4H-SiC, complex formed by a F interstitial defect and a Mg dopant on a Si site, on the quasi-cubic site of Si, net spin 2 μB at charge +1 and 1 μB at charge 0; HSE06 hybrid DFT (remark: the spin is unsure); configuration coordinate displacement ΔQ for the +1/0 transition: 2.08 amu^½ Å; maximum atomic displacement between charge states +1 and 0: 0.42 Å
GaN, complex formed by a H interstitial defect and a P dopant on a N site, net spin 1 μB at charge 0 and 0 μB at charge -1, in a metastable form at charge 0; HSE06 hybrid DFT (remark: one charge is never the lowest (negative U)); configuration coordinate displacement ΔQ for the 0/-1 transition: 1.84 amu^½ Å; maximum atomic displacement between charge states 0 and -1: 0.20 Å
alpha-quartz GeO2 (P3121), vacancy of O, net spin 1 μB at charge +1 and 0 μB at charge 0, in a metastable form at charge 0; DD-r2SCAN (remark: one charge is never the lowest (negative U)); configuration coordinate displacement ΔQ for the +1/0 transition: 4.14 amu^½ Å; maximum atomic displacement between charge states +1 and 0: 0.39 Å
β-Si3N4, complex formed by a C dopant on a Si site and a C dopant on a Si site, net spin 1 μB at charge -1 and 0 μB at charge -2, in a metastable form at charge -1; r2SCAN meta-GGA (remark: one charge is never the lowest (negative U)); configuration coordinate displacement ΔQ for the -1/-2 transition: 0.81 amu^½ Å; maximum atomic displacement between charge states -1 and -2: 0.08 Å
α-Al2O3 (R-3c), interstitial Fe, net spin 2 μB at charge +4 and 1 μB at charge +3; r2SCAN meta-GGA (remark: an unsure charge correction; one charge would lose its carrier to a band); configuration coordinate displacement ΔQ for the +4/+3 transition: 0.92 amu^½ Å; maximum atomic displacement between charge states +4 and +3: 0.06 Å
cubic diamond (C), substitutional Zn atom, net spin 3 μB at charge +1 and 2 μB at charge 0; HISS (remark: the spin is unsure); configuration coordinate displacement ΔQ for the +1/0 transition: 0.60 amu^½ Å; maximum atomic displacement between charge states +1 and 0: 0.05 Å